According to r²SCAN, orthorhombic Y₂GaSn intermetallic [Amm2, no. 38] has a bulk modulus K of 72 GPa. According to r2SCAN shifted to the HSE06 gap, trigonal yttrium chromium protactinium oxide YCrPaO₆ [P312, no. 149] has a static index of refraction (electronic only) of 2.33, an electronic contribution to the dielectric constant of 5.41, a real part of the complex refractive index at 589 nm of 3.39, a birefringence in the long-wavelength limit of 0.055, a Δn at 589 nm of 1.198 and a photon energy hν at the 1 per micron onset of direct absorption of 2.08 eV. At the r²SCAN level, orthorhombic Y₂MgPd₂ intermetallic [Immm, no. 71] shows an Y 4d partial density of states at the Fermi level per eV per Y atom of 0.91 and a Pd 4d partial density of states at the Fermi level per eV per Pd atom of 0.14. At the r²SCAN level, monoclinic zinc palladium scandium oxide ZnPdScO₄ [C2/c, no. 15] shows a spacing between the uppermost valence band and the next one of like spin of 0.00 eV. According to r2SCAN+rVV10, orthorhombic lead sulfide PbS₂ [Pnnm, no. 58] has a linear pressure coefficient of Eg of -176 meV/GPa, a theoretical dE_g/d ln V of 6.90 eV, a theoretical derivative of the smallest direct gap with respect to ln V of 3.18 eV and a bulk modulus B of 39.2 GPa. According to r2SCAN+rVV10, triclinic Ag₂BaGeTe₃S [P1, no. 1] has an electron mass 24° off the [111] direction of 0.34 m_0, an electron mass 20° off the [101] direction of 0.49 m_0 and a conduction-band effective mass along the [1−1−1] axis of 0.65 m_0. According to r²SCAN, CaInAl [P-6m2] has an interband ε2 at 3 eV of 13 and an interband ε2 at 5 eV of 4.7. At the r²SCAN level, orthorhombic nickel platinum germanide Ni₁₄PtGe [Amm2, no. 38] shows an absolute value of the spin moment μS at the Pt site (SOC included) of 0.19 μB and a total spin magnetic moment with spin-orbit coupling of 9.82 μB per formula unit.